First-principles data

## gaseous S2F10⁻, doublet, anion of: disulfur decafluoride
ωB97X-D3(BJ) results
zero point energy (ZPE): 0.795 eV

## gaseous SiMe3(OCH2CF3)⁺, doublet, cation of: trimethyl(2,2,2-trifluoroethoxy)silane
ωB97X-D3(BJ) results
zero point energy (ZPE): 4.293 eV

## gaseous Sn(tBu)(NMe2)2, name: (tert-butyl)bis(dimethylamido)tin
ωB97X-D3(BJ) results
zero point energy (ZPE): 7.768 eV

## gaseous BI⁺, doublet, cation of: boron monoiodide
ωB97X-D3(BJ) results
zero point energy (ZPE): 0.050 eV
harmonic vibrational frequency: 810 1/cm

## gaseous TaHF⁻, triplet, anion of: fluorohydridotantalum
ωB97X-D3(BJ) results
zero point energy (ZPE): 0.143 eV

## gaseous ZrClI, name: chloroiodozirconium
ωB97X-D3(BJ) results
zero point energy (ZPE): 0.041 eV

## gaseous HfF4(C2H4)⁺, doublet, in loosely held pieces, cation of: (ethylene)tetrafluorohafnium
ωB97X-D3(BJ) results
zero point energy (ZPE): 1.617 eV

## gaseous MoCl2(NMe2), name: dichloro(dimethylamido)molybdenum
ωB97X-D3(BJ) results
zero point energy (ZPE): 2.307 eV